Calculated properties

vdW-DF-C09 run on RuCu2Al (F-43m) finished: electronic DOS in a window of about ±0.2 eV centered on the Fermi energy = 0.374 states/eV per atom, average v_F = 5.044 10⁵ m/s
r2SCAN run on AgCu2Al2 (Cm) finished: electronic DOS in a window of about ±0.2 eV centered on the Fermi energy = 0.169 states/eV per atom, polarization-averaged intraband plasma energy = 6.475 eV, product of resistivity and electron mean free path, averaged over directions = 14.13 10⁻¹⁶ Ω m²
HSE03 run on ScO2 (P-1), under uniaxial strain of +3% in the [001] direction, other dimensions fixed finished: electronic DOS in a window of about ±0.2 eV centered on the Fermi energy = 0.153 states/eV per atom, total energy per atom referenced to zero strain = 6.689 meV per atom, σ_uniaxial (tensile > 0) = 6.226 GPa
LDA run on Y2Ir2Cu (Immm) finished: electronic DOS in a window of about ±0.2 eV centered on the Fermi energy = 0.591 states/eV per atom
PBEsol run on Zr2WGe2Si4 (C222) finished: electronic DOS in a window of about ±0.2 eV centered on the Fermi energy = 0.248 states/eV per atom, Hill shear modulus = 120.3 GPa, VRH-averaged elastic modulus E = 288.4 GPa, Poisson's ratio (Voigt–Reuss–Hill average) = 0.198, isotropic aggregate V_P = 6.585 km/s, shear sound speed (polycrystalline) = 4.039 km/s
PBEsol run on ZrNbSn (I4/mmm) finished: electronic DOS in a window of about ±0.2 eV centered on the Fermi energy = 0.562 states/eV per atom, Hill shear modulus = 44.85 GPa, VRH-averaged elastic modulus E = 121.2 GPa, elastic stiffness constant C11 = 160.9 GPa, elastic stiffness constant C12 = 141.2 GPa, elastic stiffness constant C13 = 95.52 GPa
rVV10 run on ordered VS0.5Se0.5Te (R3m), same cell size and shape as Zr2SSeTe2 finished: electronic DOS in a window of about ±0.2 eV centered on the Fermi energy = 0.563 states/eV per atom, spin polarisation in the vicinity of the Fermi level = 80.88 %, highest spin magnetic moment among all atomic sites = 1.210 μ_B
OFR2 run on HfZrInGa (P4mm) finished: electronic DOS in a window of about ±0.2 eV centered on the Fermi energy = 0.637 states/eV per atom, average v_F = 4.347 10⁵ m/s
optB88-vdW run on Hf2RuCu (Fm-3m), -0.8% [110] uniaxial strain finished: electronic DOS in a window of about ±0.2 eV centered on the Fermi energy = 0.757 states/eV per atom, average v_F = 3.744 10⁵ m/s
r2SCAN+D3(BJ) run on Mg2ZnSi (Amm2) finished: electronic DOS in a window of about ±0.2 eV centered on the Fermi energy = 0.261 states/eV per atom, average v_F = 9.180 10⁵ m/s, polarization-averaged intraband plasma energy = 5.834 eV, product of resistivity and electron mean free path, averaged over directions = 14.71 10⁻¹⁶ Ω m²
HISS+SOC run on Au3AgCu2 (P4/mmm), same cell size and shape as Pd3AgCu2 finished: electronic DOS in a window of about ±0.2 eV centered on the Fermi energy = 0.221 states/eV per atom
AM05 run on V4WRu (Cmmm) finished: electronic DOS in a window of about ±0.2 eV centered on the Fermi energy = 0.504 states/eV per atom